Computed values

| Compound | Symmetry | Functional | K0 [GPa] |
|---|---|---|---|
| Ba2OTe | P4/nmm | DFT (r2SCAN) | 38 |
| Sn6Fe3Mn3Er | P6mm | DFT (r2SCAN) | 71 |
| SnAu4Ag4 | I4/mmm | r2SCAN+rVV10 | 125 |
| Y2SO6 | P212121 | DFT (r2SCAN) | 156 |
| hexagonal GST-147 | - | r2SCAN+rVV10 | 34 |
| VMg4O5 | I4/m | DFT (r2SCAN) | 172 |
| Al4Ag8Na | I4/mmm | DFT (r2SCAN) | 87 |
| V6SiC3 | P21/m | DFT-PBEsol | 248 |
| GaSiO3 | P-31m | DFT (r2SCAN) | 158 |
| Zr3VFe8 | R3m | DFT (r2SCAN) | 139 |
| Pt6FeTa | P4/mmm | DFT (r2SCAN) | 256 |
| SrTa4O11 | P6322 | DFT (r2SCAN) | 188 |
| MoGeSi | P3212 | DFT (r2SCAN) | 198 |
| ι-Ce7O12 | - | r2SCAN+rVV10 | 150 |
| MoZrN2 | P63/mmc | r2SCAN+rVV10 | 295 |
| Zn3Co | I4/mmm | DFT (r2SCAN) | 131 |